Simulation summary

monoclinic arsenic triselenide
functional: r2SCAN+D3(BJ)
computed minimum direct energy gap: 1.840 eV
measured: As2Se3 (phase not stated): smallest direct gap 2.2 eV (single crystal, optical absorption and photoconduction)